crystal & symmetry & method & result \\
\hline
YSiH & Cmcm & DFT (r2SCAN) & total magnetic moment per atom 0.00 μB/atom \\
KTiO2 (potassium titanium oxide) & R-3m & DFT (PBEsol) & ΔHf -2.42 eV atom⁻¹ \\